With scalar-relativistic ωB97M-V, we obtain for a neutral S atom interacting with a neutral Ba atom in vacuum (lowest electronic state found, relative to the separate atoms) (remark: not checked against measurements) an interaction energy at a separation of 0.6 Å of 920.4 eV, an interaction energy at a separation of 0.7 Å of 556.0 eV, an interaction energy at a separation of 0.8 Å of 358.8 eV, an interaction energy at a separation of 0.9 Å of 244.4 eV, an interaction energy at a separation of 1 Å of 167.7 eV and an interaction energy at a separation of 1.1 Å of 115.4 eV.

Calculations on a Zn atom (bonded to 5 O; to 6 O without the defect; 2.43 Å from the defect) at an O vacancy (charge +2; the missing O was bonded to 2 In and 2 Zn; nearest metals In at 2.0 Å, Zn at 2.4 Å, In at 2.7 Å, Zn at 2.8 Å and In at 3.4 Å) in amorphous In-Ga-Zn-O (In:Ga:Zn = 4:1:1) with r²SCAN (remark: such values missed their lab check; a learned potential made the glass; includes a lasting rearrangement of the glass) yield a ⁶⁷Zn NQCC (C_Q) of 20.6 MHz and an EFG asymmetry parameter η of 0.66.

Calculations on an O atom (bonded to 2 In and 1 Ga; 3.66 Å from the defect) at an O vacancy holding two H (charge +2; as one H on metal and a hydroxyl; the missing O was bonded to 2 In and 1 Zn; nearest metals In at 2.1 Å, Zn at 2.1 Å, In at 2.2 Å, Ga at 2.9 Å and Zn at 3.4 Å) in amorphous InGaZnO4 (cooled at 3 K/ps) with HSE06 on r2SCAN geometries (remark: such values missed their lab check; a learned potential made the glass) yield a ¹⁷O NMR quadrupolar coupling parameter C_Q of 5.62 MHz.

Calculations on a cadmium-on-hafnium substitution (Cd_Hf) in monoclinic hafnium dioxide (P21/c, no. 14) (net spin 1 μB at charge +1 and 0 μB at charge 0) with DD-r2SCAN (remark: the same atoms are lower as another defect; such values missed their lab check) yield an energy released on relaxing charge state +1 from the equilibrium geometry of charge state 0 to its own of 1.10 eV, a Huang–Rhys factor in charge state +1, starting from the geometry of charge state 0 of 33, an energy of the effective phonon mode at charge +1, 1D configuration coordinate for the +1/0 transition of 28 meV, an energy released on relaxing charge state 0 from the equilibrium geometry of charge state +1 to its own of 1.36 eV, a Huang–Rhys factor in charge state 0, starting from the geometry of charge state +1 of 38 and an energy of the effective phonon mode at charge 0, 1D configuration coordinate for the +1/0 transition of 31 meV.

Calculations on a Hf atom (bonded to 5 O at 1.97 to 2.27 Å and 1 N at 2.17 Å; 2.2 Å into the amorphous HfO2 from the electrode's outer plane) in a stack of amorphous HfO2 and amorphous SiO2 between TiN(001) electrodes with 1.7 more O per nm² with r²SCAN (remark: one small model of the interface) yield a ground-state Bader charge of Hf of 2.61 e and an electron gain Δn at the core-hole site (bands within ~1 eV of E_F) of 0.51.

With r²SCAN, we obtain for an O atom (neighbours Zn at 1.89 Å (which has 4 O), In at 2.05 Å (6 O), In at 2.12 Å (6 O)) in amorphous In-Ga-Zn-O (In:Ga:Zn = 2:2:1) (defect-free, quenched sample 3) (remark: not checked against measurements; a learned potential made the glass) an initial-state O 1s core-level binding energy shift relative to the O average in the defect-free film of -0.82 eV.

Calculations on a Si dangling bond (backed by three O) near the interface of SiO2 on the polar faces of 4H-SiC (4.6 Å into the amorphous SiO2 from interface 1, the Si face, (0001), of 4H-SiC against SiO2, total charge 0, reaction: Si-H + HCl → Si-Cl + H2) with RPBE (remark: one path at one site in one model; not checked against measurements) yield a forward energy barrier of 1.35 eV.

Calculations on the gas-phase ion-pair formation e⁻ + C3H6 → CH3CCH2⁺ + H⁻ + e⁻ (parent molecule: propene) with ωB97M-V//ωB97X-D3(BJ) (remark: not checked against measurements) yield a thermochemical onset at 0 K of 11.14 eV.

Calculations on the removal of one surface atom as SiF(g) on initially bare Si0.5Ge0.5(100), with buckled dimers (p(2×2)), after adsorbing 1.6 HF per nm² (1.23 nm² cell) with rev-vdW-DF2//r2SCAN+rVV10 (remark: not checked against measurements; an upper bound; one random arrangement of the alloy) yield a minimum removal energy over the sites sampled, any ligands coming from the surface of 4.20 eV.

With r2SCAN+rVV10, we obtain for the reaction H2 → H* + H* (with one H going to the surface's O) on O-precovered Ru(0001) (θ = 0.25 ML, hcp hollows, 2×2 structure) (1.01 nm² cell) (remark: not checked against measurements) a reaction energy with the products still adsorbed and the surface annealed, referenced to the separated reactants of -0.44 eV.

Calculations on a single Cl adatom on Cu(111) with transition-state theory on PBEsol with r2SCAN+rVV10's prefactor (remark: the same calculation in r2SCAN+rVV10 missed its lab check on barriers; only a scale, as the barrier is under 3 kT) yield a rate constant k_hop(100 °C) per path, easiest direction of 1.3e+11 s⁻¹, a rate constant k_hop(250 °C) per path, easiest direction of 3e+11 s⁻¹ and a rate constant k_hop(400 °C) per path, easiest direction of 4.7e+11 s⁻¹.

Calculations on a C atom (bonded to O, and to Ir of the surface) of intact adsorbed Mo(CO)6 on Ir(111) slab with a p(2×2) array of O adatoms in threefold fcc positions (¼ monolayer) (coverage 0.98 per nm²) with RPBE ΔSCF on r2SCAN+rVV10 geometries (remark: not checked against measurements; partly dissociated, with a bond stretched by over 18%; at best metastable, as a reacted form is lower; a bond of the surface opens) yield a C 1s core-level shift (work function of the adsorbate-free surface added) with respect to C bound to O and Mo in gaseous molybdenum hexacarbonyl of -1.64 eV.

Calculations on the etch step (*N)3Si(NH2) + HF(g) → (*N)3SiF + NH3(g) (HF replacing NH2) on amorphous Si3N4 with 4.3 NH2 and 4.3 NH per nm² (at the Si that starts bonded to N at 1.72, N at 1.75, N at 1.77 and N at 1.77 Å, whose 1.72 Å bond breaks, 1.16 nm² cell) with HSE06-D3(BJ)//r2SCAN+rVV10 with a CCSD(T) cluster correction (remark: not checked against measurements; its edge-sharing tetrahedra may be unusually reactive; one patch of a glass that a learned potential made; one site of one small amorphous model; the surface is metastable, as it has a lower form) yield an overall reaction energy (isolated reactants to isolated products) of -0.99 eV, a reaction energy before product desorption (relative to isolated reactants) of -1.38 eV and an E_des of the gaseous product of 0.38 eV.

Calculations on F on O's site in beta-Ga2O3 (C2/m) (threefold (two octahedral Ga neighbors) O site, charge +1, no free-carrier scattering, 1e20 defects/cm³, 300 K, relaxation-time approximation) with HSE06 (partly with r2SCAN force constants) + T-matrix and Boltzmann transport (remark: the same calculation in r2SCAN missed its lab check on dopants that give free carriers; the defect's scattering is probably a little low) yield a frequency at which the cumulative κ_L reaches 50% of its total of 2.2 THz and a MFP at the 50% point of the phonon thermal conductivity accumulation function of 77 nm.

Calculations on a surface Ru atom (bonded to 6 Al and 4 Ru, and to Cl of the adsorbate; 0.2 Å above the adsorbate-free surface's top heavy atom; one of 3 alike) beside intact adsorbed SnCl4 on clean (110)-oriented RuAl surface (coverage 1.00 per nm²) with r2SCAN ΔSCF on r2SCAN+rVV10 geometries (remark: its lab check passed, but had no case like this; partly dissociated, with a bond stretched by over 18%; its calibration, in a metal, may not carry over; at best metastable, as a reacted form is lower) yield a Ru 3d5/2 core-electron binding energy (CEBE) from E_F on a scale anchored to one measured line of 278.84 eV.

With r2SCAN-D4/SMD//B3LYP-D4 with 12 explicit outer waters, we obtain for the aqueous half-reaction [TeOF5]⁻ + 2 H⁺ + 2 e⁻ ⇌ [TeF5(H2O)]⁻ (remark: the method's mean absolute error on like measurements is 0.30 V) a standard reduction potential on the SHE scale of 1.17 V.

With r2SCAN+rVV10, we obtain for the etch step (*O)2SiF2 + HCl(g) + H2O(g) → (*O)SiClF2 + *OH + H2O(g) (HCl breaking the Si-O back bond, with H2O as the proton's relay; once the site has reacted with 1 HF) on hydroxylated (101) surface of α-cristobalite SiO2 with 4.9 single silanol groups nm⁻² (1.63 nm² cell) a bond length of the newly formed Si–Cl bond in the product state of 2.02 angstrom and a bond length of the newly formed O–H bond in the product state of 0.96 angstrom.

With RPBE//r2SCAN+rVV10, we obtain for the reaction SiH2Cl2(g) → SiH2Cl* + Cl* (dissociative adsorption) at the two atoms of one dimer (bare Si and bare Si) on H-terminated Si(001)-(2×1) apart from the reaction site, with one As atom in the nearest equivalent top-layer site not bonded to the reaction site (no H on As, 2.36 nm² cell) (remark: r2SCAN+rVV10 missed its lab check on barriers) a forward reaction barrier from the adsorbed state of 0.09 eV, an energy of the transition state above the separated reactants of 0.18 eV, an activation energy of the reverse reaction of 1.86 eV and an overall reaction barrier, maximum energy rise from any state to a subsequent state of 0.18 eV.

With r2SCAN+rVV10, we obtain for monoclinic (P21/c) ZrO2 with La on 12.5% of the cation sites and compensating vacancies on 3.12% of the O sites, with the dopants filling adjacent cation planes in turn, normal to the polar phase's a axis (stress-free, Zr28La4O62 cell) a crystallographic density of 5.871 g/cm3 and an effective polar phonon frequency ω_eff of 315 1/cm.

With HSE06 on r2SCAN geometries (VASP), we obtain for O on C's site at the stacking fault (4,1) on (0001) in carborundum (P63mc, no. 186) (4H polytype, Zhdanov numbers counted towards the Si face, charge 0) (remark: not checked against measurements; a lower structure may be missing) a ΔE_seg = E(site nearest fault plane) − E(bulk cubic site) of -0.170 eV.

Calculations on vacancy-mediated migration of iron in copper dialuminide (I4/mcm, no. 140) (on Al's site, paired with a vacancy of Al) with PBEsol on r2SCAN geometries (remark: the same calculation in r2SCAN missed its lab check; an upper bound; a lower path may be missing) yield an activation energy for diffusion with a frozen-in vacancy concentration of 0.78 eV.

With r2SCAN+rVV10, we obtain for the ligand transfer F* + SiCl2(CH3)2 → Cl* + SiFCl(CH3)2, which hands Cl to a top In atom (originally bonded to 6 F) on InF3 (01-12) surface (1.17 nm² cell) (remark: this method missed its lab check on barriers) an intrinsic barrier from the adsorbed state of 0.24 eV, a ΔE_TS (relative to the separated reactants) of -0.28 eV, an E_TS − E_products(ads) of 0.95 eV and an overall activation energy with desorption included, taken as the largest climb from any state to a later one of 0.44 eV.

Calculations on As on N's site in wurtzite AlN (P63mc) (charge +2, spin 1, about Cs symmetry, nucleus: N with 4 Al at 1.85 to 1.90 Å, 3.02 Å from the atom with the most spin) with HSE yield a nitrogen-14 hyperfine interaction tensor eigenvalue closest to zero of 1.60 MHz, a ¹⁴N HFC principal value A_ii (second largest in magnitude) of 1.64 MHz, a principal ¹⁴N hyperfine coupling constant of largest magnitude of 7.61 MHz and a core polarisation term of the ¹⁴N isotropic HFCC of -1.90 MHz.

With r2SCAN+rVV10, we obtain for one Mn atom on a free-standing octahedral (1T) PtSe2 monolayer missing one Se atom from the upper face and a nearest Se atom from the lower face (where it lands) (remark: this method missed its lab check) a perpendicular distance from the mid-plane of the sheet of 1.27 angstrom.

With HSE06 on r2SCAN geometries, we obtain for an In atom (bonded to 6 O; 3.95 Å from the defect) at interstitial H (charge -1; as H on metal; nearest metals In at 1.8 Å, Ga at 2.1 Å, Ga at 3.1 Å, Ga at 3.4 Å and Ga at 3.7 Å) in amorphous In-Ga-O with In:Ga = 1:2 (remark: such values missed their lab check, which had only other elements; a learned potential made the glass; usually not the lowest form at this charge) a ¹¹⁵In quadrupolar coupling constant C_Q of 97 MHz.

With B2GP-PLYP-D3(BJ)//ωB97X-D3(BJ), we obtain for gaseous Co(CO)2 (name: dicarbonylcobalt) (remark: not checked against measurements; the double hybrid and the other functionals disagree; a ground state's spin is unsure; spin-contaminated) a vertical detachment energy of the anion of -0.36 eV.

Calculations on an H atom (neighbours Zn at 1.66 Å (which has 3 O), Zn at 1.72 Å (2 O), Zn at 2.11 Å (3 O); nearest O at 2.70 and 2.81 Å) at an O vacancy holding two H (charge 0; as two H on metals; the missing O was bonded to 4 Zn; nearest metals Zn at 1.7 Å, Zn at 1.8 Å, Zn at 2.8 Å, Zn at 2.9 Å and Zn at 3.7 Å) in amorphous Ga-Zn-O with Ga:Zn = 1:5 with HSE06 on r2SCAN geometries (remark: such values missed their lab check, which had only other elements; a learned potential made the glass) yield a ²H quadrupole coupling constant C_Q of 0.064 MHz and an EFG asymmetry parameter η of 0.27.

Calculations on migration of the zirconium interstitial in corundum (aluminium oxide) (path: the lowest for long-range travel along one line, charge +2) with r²SCAN (remark: a rival form or path lies close; not checked against measurements) yield a diffusion barrier at -1.5% volume change under isotropic (hydrostatic) strain of 2.892 eV, a diffusion barrier at +1.5% volume change under isotropic (hydrostatic) strain of 2.804 eV, a hopping barrier for (001) biaxial strain of -2% of 2.911 eV, a hopping barrier for (001) biaxial strain of +2% of 2.656 eV, a diffusion barrier for the most favourable orientation under uniaxial [100] loading, strain -1% of 2.839 eV and a diffusion barrier for the most favourable orientation under uniaxial [100] loading, strain +1% of 2.776 eV.

Calculations on an antimony-on-gallium substitution (Sb_Ga) in zinc-blende gallium monophosphide (F-43m, no. 216) (charge +2, no free-carrier scattering, 1e20 defects/cm³) with r2SCAN + T-matrix and Boltzmann transport (remark: this method missed its lab check on dopants that give free carriers) yield an average phonon-defect relaxation rate 1/τ at 0.5 THz, mass mismatch only of 0.0053 ns⁻¹, an average phonon-defect relaxation rate 1/τ at 1 THz, mass mismatch only of 0.11 ns⁻¹, an average phonon-defect relaxation rate 1/τ at 1.5 THz, mass mismatch only of 0.83 ns⁻¹, an average phonon-defect relaxation rate 1/τ at 2 THz, mass mismatch only of 6.2 ns⁻¹ and an average phonon-defect relaxation rate 1/τ at 3 THz, mass mismatch only of 34 ns⁻¹.

With r2SCAN-D4//ωB97X-D3(BJ), we obtain for the gas-phase dissociative ionization e⁻ + GaMe2(PH3) → GaMe2⁺ + PH3 + 2 e⁻ (remark: not checked against measurements) a thermochemical onset at 0 K of 6.40 eV.

Calculations on the step along [001] on the (110) surface of wolfram (Im-3m, no. 229) (unreconstructed, one layer high, from the vicinal (750) surface with terraces 13.4 Å wide, mean over the W atoms with 10 neighbours within 3.28 Å) with GGA-PBEsol yield an outward displacement from the bulk position normal to the vicinal surface of -0.07 angstrom, an average bond length change relative to bulk of -1.0 % and an occupied d-band center relative to the Fermi level of -2.45 eV.

With r2SCAN-D4//ωB97X-D3(BJ), we obtain for the gas-phase ion-pair formation e⁻ + ZnI → Zn⁺ + I⁻ + e⁻ (remark: not checked against measurements) a thermochemical onset at 0 K of 7.72 eV.